Calculated properties

Compound & System & Theory & Normal stress σ at a strain of 18% [GPa] & Normal stress σ at a strain of 19.5% [GPa] \\
\hline
fcc Cu Σ5(210)[001] STGB (Mn on a host site at the boundary) & GB coverage of one Mn atom per 0.14 nm², uniaxial strain along the GB normal at 0 K with no lateral strain, 30-site bicrystal supercell, shortest dimension 3.6 Å, 12 Å between GBs, zero strain at the solute-free bicrystal length, positive in tension & r²SCAN & 17.9 & 18.2 \\